Computed values

| formula | symmetry | method | remark | formation energy per atom [eV atom⁻¹] |
|---|---|---|---|---|
| HfW2TiSi8 | Amm2 | PBEsol+SOC | doubtful: it includes the strain energy of another functional's geometry | -0.32 |
| ordered GaSe0.5S0.5 | P-6m2 | LDA | doubtful: it includes the strain energy of another functional's geometry | -0.62 |